Calculated properties

We ran WC on Rb3K2CuAs2 (space group R-3m, No. 166) and found that its theoretical band gap is 0.7 eV.

We ran hybrid DFT (HSE06) on a 2D sheet of CrGaSe3 (space group Cmc2_1, No. 36) (1-layer) (remark: doubtful: the run may have ended in a false, metastable or unconverged electronic or spin state) and found that its theoretical band gap is 1.3 eV.

When the (100) surface of Sc2Pt2Ga (space group Immm) (4.2 Å film) is calculated with HISS+SOC, the theoretical band gap is 0.0 eV.

We ran DFT-PBEsol on indium(I) selenide(0001) (space group P6_3/mmc, No. 194) (11.3 Å slab) and found that its theoretical band gap is 0.0 eV.

When MoNi2Cu(1 1 0) (space group P4/mmm, No. 123) (5.5 Å slab) is calculated with hybrid DFT (HSE06), the theoretical band gap is 0.0 eV.

When a 2D sheet of ZrSeTe (space group C2/m, No. 12) (1-layer) is calculated with HSE06+D3(BJ), the theoretical band gap is 0.4 eV.

We ran HSEsol on a (010)-cut slab of LaCo2Zn5 (thickness: approx. 7 Å, indexing: ordered cell, substitution: Cd for outermost Zn) and found that its theoretical band gap is 0.0 eV.

When Ti5InBi2 (space group I4/mcm) is calculated with r²SCAN+SOC, the theoretical band gap is 0.0 eV.